At the DFT-PBEsol level, YZn3Ni2 (Cmmm) shows a mean atomic volume of 14.8 Å3/atom. At the DFT (LDA) level, Ti6ZnAs2 (P-62m) shows a mean atomic volume of 15.3 Å3/atom.